Simulation summary

At the r2SCAN+D3(BJ) level, Hf substituting for Ta (6-fold site) in ZrTa2 (space group P63/mmc) (1 in 24) shows a density of states within about 0.4 eV of the Fermi energy of 1.452 states/eV per atom.

According to DFT-PBEsol, a substitutional aluminum impurity at the tin site (next to 1 Ge and 3 Sn) in trigonal Sn3Ge7Si2 (space group #156) (1 in 9) (remark: doubtful) has a density of states within about 0.4 eV of the Fermi energy of 0.135 states/eV per atom.

At the rev-vdW-DF2 level, tetragonal MgLaPd2Zn (space group #119) shows a density of states within about 0.4 eV of the Fermi energy of 0.487 states/eV per atom.

According to DFT-HSE06, monoclinic Cu4In2SnSb (space group #6) has a density of states within about 0.4 eV of the Fermi energy of 0.282 states/eV per atom and a ΔE_mix vs. Pmc21 Cu2InSn and Pmc21 Cu2InSb of 0.904 meV/atom.

According to DFT-PBEsol, Fe substituting for Ni in Co2NiAg (space group P4/mmm) (1 in 8) has a density of states within about 0.4 eV of the Fermi energy of 1.267 states/eV per atom, a spin polarisation near the Fermi level of -75.68 %, a net spin magnetic moment per cell of 34.02 μB and a maximum local spin moment of 2.720 μB.

At the vdW-DF3-opt2 level, Pt8PdAl2 (space group C2/m) shows a density of states within about 0.4 eV of the Fermi energy of 0.716 states/eV per atom.

At the DFT-PBEsol level, a neutral tin vacancy defect (next to 6 Mg and 6 Sn) in rhombohedral MgSn2 (space group #155) (24-atom cell) (remark: doubtful) shows a density of states within about 0.4 eV of the Fermi energy of 0.491 states/eV per atom.

According to DFT-HSE06, Zn substituting for Si in B20 NiSi (space group P213) (1 in 16) (remark: doubtful: the average over energy may be far from the value at the Fermi level itself, and can even change the other way) has a density of states within about 0.4 eV of the Fermi energy of 0.219 states/eV per atom.

At the DFT-r2SCAN level, a substitutional molybdenum impurity at the tungsten site in trigonal Nb5WC3 (space group #156) (1 in 4) shows a density of states within about 0.4 eV of the Fermi energy of 0.395 states/eV per atom.

According to HSE12s, CsCl-type RhIn has a density of states within about 0.4 eV of the Fermi energy of 0.406 states/eV per atom.

According to BEEF-vdW, a substitutional silver impurity at the gold site (next to 6 Al and 4 Au) in orthorhombic Au3Al2 (space group #62) (1 in 24) has a density of states within about 0.4 eV of the Fermi energy of 0.244 states/eV per atom.

At the DFT-HSE06 level, a substitutional gallium impurity at the indium site in tetragonal Lu2Ni2In (space group #127) (1 in 6) shows a density of states within about 0.4 eV of the Fermi energy of 0.440 states/eV per atom.

At the vdW-DF-cx level, a substitutional zinc impurity at the scandium site in rocksalt scandium monoselenide (space group #225) (1 in 16) shows a density of states within about 0.4 eV of the Fermi energy of 0.593 states/eV per atom.

According to DFT-r2SCAN, neutral antisite barium on the indium sublattice in cubic BaInO3 (space group #221) (35-atom cell) has a density of states within about 0.4 eV of the Fermi energy of 0.605 states/eV per atom.

At the DFT (LDA) level, a neutral germanium vacancy defect (5-fold site) in tetragonal Ba2Pt4NiGe3 (space group #115) (30-atom cell) shows a density of states within about 0.4 eV of the Fermi energy of 0.753 states/eV per atom.

At the DFT-HSE06 level, monoclinic WPO5 (space group #15) shows a density of states within about 0.4 eV of the Fermi energy of 0.271 states/eV per atom.

According to DFT-HSE06, a substitutional iridium impurity at the vanadium site in D022 vanadium trialuminide (1 in 9) has a density of states within about 0.4 eV of the Fermi energy of 0.159 states/eV per atom.

According to DFT-PBEsol, a substitutional lead impurity at the gallium site in cubic Ta4GaTe4Se4 (space group #216) (1 in 4) has a density of states within about 0.4 eV of the Fermi energy of 0.606 states/eV per atom.

At the DFT-r2SCAN level, a substitutional manganese impurity at the magnesium site (next to 10 Al and 2 Mg) in orthorhombic Mg3Al13 (space group #38) (1 in 6) shows a density of states within about 0.4 eV of the Fermi energy of 0.350 states/eV per atom, a spin polarisation near the Fermi level of -2.80 %, a net spin magnetic moment per cell of 3.361 μB and a maximum local spin moment of 3.655 μB.

At the DFT-r2SCAN level, a neutral molybdenum vacancy defect (site 1 of 3) in orthorhombic NbW6Mo5 (space group #71) (24-atom cell) shows a density of states within about 0.4 eV of the Fermi energy of 0.519 states/eV per atom.

According to DFT (LDA), a substitutional lead impurity at the silver site in tetragonal Ba2AgZn4Al3 (space group #115) (1 in 4) has a density of states within about 0.4 eV of the Fermi energy of 0.533 states/eV per atom.

According to mBEEF, a substitutional tellurium impurity at the selenium site (site 6 of 6) in trigonal TiMo2Se6 (space group #156) (1 in 24) has a density of states within about 0.4 eV of the Fermi energy of 0.201 states/eV per atom.

According to DFT-r2SCAN, a neutral cobalt vacancy defect in rhombohedral HfCoPtIn (space group #160) (32-atom cell) has a density of states within about 0.4 eV of the Fermi energy of 0.275 states/eV per atom, a spin polarisation near the Fermi level of 14.64 %, a net spin magnetic moment per cell of 1.149 μB and a maximum local spin moment of 1.701 μB.

According to r2SCAN+D3(BJ)-ATM+SOC, a neutral gallium vacancy defect in cubic PtGaGe (space group #216) (24-atom cell) (remark: doubtful) has a density of states within about 0.4 eV of the Fermi energy of 0.390 states/eV per atom.